With PBEsol on HSE06 geometries, we obtain for a defect pair of Mg on the Hf site and Cu at an interstitial site in monoclinic HfO2 (P2_1/c) (charge 0, spin 1/2, about C1 symmetry, nucleus: O with 1 Cu at 1.95 Å and 3 Hf at 2.14 to 2.22 Å, 1.95 Å from the atom with the most spin) an isotropic ¹⁷O hyperfine coupling a of -36.2 MHz, an axial ¹⁷O hyperfine coupling b (A∥ = a + 2b) of -17.4 MHz, a quadrupole coupling eQVzz/h of ¹⁷O of -3.42 MHz and a net spin on the atom (in its Voronoi cell) of 0.104 electrons.